Simulation summary

- Ni₂₅Si₉ (P3̄), (101̄3)-oriented surface, non-spin-polarized: r2SCAN γ_surf 2.3 J/m2
- LaCoAsH (P4/nmm), (112)-oriented surface: r2SCAN γ_surf 1.0 J/m2